DFT results

With rev-vdW-DF2, we obtain for the reaction SiN(C(CH3)(NCH(CH3)2))(CH(CH3)2)* → iPr-amd* + Si* on Co/Si-terminated CoSi2(110) (iPr-amd: N,N'-diisopropylacetamidinate) a nitrogen-silicon distance in the activated complex (bond being broken) of 2.31 angstrom, a magnitude of the imaginary frequency at the transition state in the rigid-slab approximation of 83 1/cm, a q_Bader(ads) at the TS of -0.40 e and a zero-point energy correction to the forward activation energy of -0.05 eV.